[r2SCAN] Mg2B [No. 166]: states at the Fermi level = 0.28 per eV per atom
[r2SCAN] BaIn2HfF8 [No. 10]: hole mass (along b) = 0.90 m_e, hole mass (at 9° from the normal to the bc plane) = 1.7 m_e, hole mass (at 9° from c) = 8.0 m_e
[HSE06] Tl2SrMnCl6 [No. 148]: computed band gap = 5.0 eV
[r2SCAN] HfCrB4 [Cmmm] (remark: metallic, and in good metals electrons carry most of the heat): bulk over shear modulus = 1.14, longitudinal sound speed = 8.07 km/s, transverse sound speed = 5.13 km/s, mean sound speed = 5.64 km/s, Debye temperature = 811 K, minimum lattice thermal conductivity = 2.4 W/(m K)
[r2SCAN+rVV10] K3CeSb2Te6 [No. 12]: site moments (Ce) = 1.05 μB
[r2SCAN] ScNiRuAl [Pmmm]: elastic constant (C11) = 265 GPa, elastic constant (C12) = 117 GPa, elastic constant (C13) = 107 GPa, elastic constant (C22) = 274 GPa, elastic constant (C23) = 109 GPa, elastic constant (C33) = 271 GPa
[r2SCAN] CeCoGe2 [Cmcm]: electrons per atom (filled shells, Ge 4s) = 1.3, band centre from the Fermi level (filled shells, Ge 4s) = -8.83 eV, electrons per atom (filled shells, Ge 4p) = 2.8, band centre from the Fermi level (filled shells, Ge 4p) = -3.06 eV
[r2SCAN] Rb4TlLa3O8 [No. 166]: electron density of states mass = 0.41 m_e, effective density of conduction states at 300 K = 6.6e+18 per cm³, distance to the next conduction band = 2.27 eV, hole mass = 2.5 m_e, hole density of states mass = 4.1 m_e, effective density of valence states at 300 K = 2.1e+20 per cm³